First-principles data

DFT-r2SCAN gives trigonal ScRbGeBr6 in P312 (remark: doubtful) an electron band mass of 9.15 m₀.
DFT-HSE06 gives In3AlGa2P5Bi in Cm an electron band mass of 0.09 m₀.
DFT-PBEsol predicts that AlGa2NO7 in Cm (remark: doubtful) has an electron band mass of 7.12 m₀.
OFR2 gives monoclinic C4BiSbO6 in Cm an electron band mass of 1.40 m₀.
DFT-PBEsol gives monoclinic Ag2Y2TeSe3 in Cm an electron band mass of 0.35 m₀.
SOGGA gives trigonal BiCdCsBr6 in P312 (remark: doubtful) an electron band mass of 0.88 m₀.
DFT (LDA) predicts that ScZn2SbS6 in R3 has an electron band mass of 0.53 m₀.
DFT-PBEsol predicts that trigonal CuAcSO6 in P312 has an electron band mass of 1.63 m₀.
DFT-PBEsol predicts that Rb2Cu2SSe in Amm2 has an electron band mass of 0.35 m₀.
DFT (LDA) gives cubic TiPbF6 in Fm-3m an electron band mass of 3.48 m₀.
DFT-HSE06 gives trigonal Al2Ga4As5Sb in P3m1 an electron band mass of 0.14 m₀.
DFT-PBEsol gives hexagonal La2AgC3O9F in P-6m2 (remark: doubtful: two programs disagree under PBEsol) an electron band mass of 0.80 m₀.
DFT-r2SCAN predicts that rhombohedral Cs3AsS3 in R3m has an electron band mass of 0.63 m₀.
DFT-PBEsol predicts that La4SeS3Cl4 in Pm has an electron band mass of 0.76 m₀.
DFT (LDA) predicts that trigonal La2SeSHF in P3m1 ((1+1) SL) has an electron band mass of 0.41 m₀.
DFT-HSE06 gives CdHg6S7 in R3m an electron band mass of 0.06 m₀.
DFT-r2SCAN predicts that CaInP in P3m1 has an electron band mass of 0.34 m₀.
DFT-HSE06 predicts that orthorhombic CdCa3O4 in Pmmm has an electron band mass of 0.36 m₀.
SG4 gives Cd4MgS4Se in R3m an electron band mass of 0.13 m₀.
r2SCAN+rVV10 gives monoclinic PbSn2SiO8 in C2/m an electron band mass of 0.22 m₀.
DFT-PBEsol predicts that rhombohedral MgKN3O6 in R3 has an electron band mass of 3.55 m₀.
WC gives Al2S2Te in I41md an electron band mass of 0.37 m₀.
PBEsol+D3 gives tetragonal RbKS in P42/mmc an electron band mass of 0.34 m₀.
DFT-PBEsol predicts that orthorhombic RbKGeAs2 in Ima2 has an electron band mass of 1.01 m₀.